- Co3InN (space group Pm-3m): GGA-PBEsol density of states within about 0.4 eV of the Fermi level 0.783 states/eV per atom, spin polarisation near the Fermi level -36.39 %, highest zone-centre vibration of the computed cell 630.2 cm⁻¹, largest spin moment on one atom 0.820 μB
- (010)-oriented ordered Ge0.5Si0.5P surface (space group Cm), t_film = 3.5 Å: LDA (remark: doubtful: it includes the strain energy of another functional's geometry) surface energy 0.81 J/m²
- MgGe2O5 (space group Cmcm): SevenNet-l3i5 (machine-learned potential) volume 11.1 Å³ per atom
- (110)-oriented Ni3Cu2 surface (space group I4/mmm), t_film = 5.2 Å: GGA-PBEsol work function 5.00 eV
- Ga3AlPAs3 (space group Cm), (010) surface, 7.9 Å film: HSE06@PBE calculated smallest direct gap 2.237 eV
- zinc-blende InAs (space group F-43m), (110) surface, 17.2 Å film: GGA-PBEsol electron affinity 4.46 eV; vs experiment: electron affinity 4.9 eV (single crystal, (110) face, photoelectric threshold minus gap)
- CdI2-type hafnium diselenide: PET-OMat-S+D3(BJ) (machine-learned potential) volume 24.3 Å³ per atom
- YPdGe (space group F-43m), (110) surface, 6.8 Å film: GGA-PBE work function 3.52 eV
- (110)-oriented YScN2 surface (space group P4/mmm), t_film = 4.7 Å: HSE06 calculated smallest direct gap 1.412 eV
- TiSnSe4 (space group Pmn21), two-dimensional (2D) nanosheet, 4 monolayers: rVV10 cleavage energy 0.42 J/m²
- ordered In0.75Ga0.25Te0.5Se0.25S0.25, two-dimensional (2D) nanosheet: HSE06 ionization energy 6.17 eV
- (001)-oriented Al2Ge2O7 surface (space group C2/c), t_film = 13.7 Å: PBE0@PBE ionization energy 9.66 eV
- ordered Hg0.5Mg0.5Se (space group P3m1): PBE+D3(BJ) electron effective mass 0.05 electron masses
- ScBi2FeO6 (space group R3): GGA-PBEsol (remark: not the ground state) volume 12.9 Å³ per atom
- CeLaSb2Te2 (space group P4mm), neutral Te vacancy defect (next to 4 Ce and 1 La), 24-atom supercell: GGA-PBEsol (remark: doubtful) density of states within about 0.4 eV of the Fermi level 1.132 states/eV per atom, spin polarisation near the Fermi level 66.88 %, net spin moment of the cell 3.111 μB
- (001)-oriented B20 PtAl surface (space group P213), t_film = 7.4 Å: r²SCAN work function 4.59 eV
- Sc2Ge2S5 (space group P-3m1): PBE0 calculated band gap 2.06 eV
- TiCrP (space group P-62m), (10-10) surface, 5.5 Å film: r²SCAN (remark: doubtful) work function 4.01 eV
- SnTe2 (space group Pa-3), Br substituting for Te, 1 in 16: GGA-PBEsol substitution energy -1.22 eV
- ordered Ta0.5Nb0.5S0.5Se1.5 (space group P3m1), neutral Ta vacancy defect, supercell size: 24 atoms, reference: pure elements: r²SCAN+rVV10 (remark: doubtful: it includes the strain energy of another functional's geometry) formation energy 4.03 eV
- CdAlGaTe4 (space group I-4): GGA-PBEsol bulk modulus 30 GPa
- 4H-SnS2 (space group P63mc), sheet, 3 layers: PBE+D3(BJ) ionization energy 6.67 eV; vs experiment: SnS2 (P-3m1): ionisation energy 6.44 eV (single crystal, 300 K, slight surface contamination, possible band bending, XPS)
- ordered ZnSe0.75S0.25 (space group P-43m): PET-OMat-S (machine-learned potential) volume 22.7 Å³ per atom
- defect stannite zinc indium selenide (space group I-42m): r²SCAN hole mass (harmonic mean over directions) 0.322 m_e
- TaWS4 (space group Cm): r²SCAN+D3(BJ)-ATM formation energy -1.13 eV per atom
- (010)-oriented CuGaSSe surface (space group Cc), t_film = 11.5 Å: GGA-PBE (remark: doubtful: it includes the strain energy of another functional's geometry) surface energy 0.33 J/m²
- LaCuOS (lanthanum copper oxysulfide) (space group P4/nmm), Cl atom occupying a S lattice site, on 1 of 8 sublattice sites: GGA-PBEsol substitution energy 1.05 eV
- ordered Mg0.2Cd0.6Zn0.2Te (space group Cm), Cl atom occupying a Te lattice site (next to 1 Cd and 3 Mg), on 1 of 15 sublattice sites: GGA-PBEsol calculated widest gap near the Fermi level 0.692 eV, calculated gap between filled and empty levels 0.000 eV
- In2SbBi (space group P4mm), two-dimensional (2D) nanosheet, layer number N = 1: rVV10 density of states within about 0.2 eV of the Fermi level 0.249 states/eV per atom
- (010)-oriented TiTaAl4 surface (space group Amm2), t_film = 3.9 Å: GGA-PBE (remark: doubtful: it includes the strain energy of another functional's geometry) surface energy 1.78 J/m²
- (11-20)-oriented Cu2AsBr surface (space group P3m1), t_film = 5.3 Å: GGA-PBEsol surface energy 0.07 J/m²
- BiSb3Se3Te3 (space group Cm): HSE06@PBE calculated band gap 0.30 eV